Calculated properties

According to r2SCAN, an In atom (bonded to 6 O; 3.08 Å from the defect) at interstitial H (charge -1; as a hydroxyl; nearest metals Ga at 2.4 Å, Zn at 2.5 Å, Zn at 2.5 Å, In at 2.6 Å and In at 3.1 Å) in low-density amorphous InGaZnO4 (5.24 g/cm³) (remark: not checked against measurements; a learned potential made the glass; metals trap two of the electrons, and in HSE06 such forms are almost never as stable as charge +1; includes a lasting rearrangement of the glass; without the cell's charged background, about 0.2 eV higher per unit of positive charge; with the core hole its sign may differ) has an initial-state ΔBE(In 1s) vs. the In mean in the defect-free film of 0.16 eV and an In 1s binding energy shift in the initial-state approximation, relative to the same atom without the defect of -0.26 eV.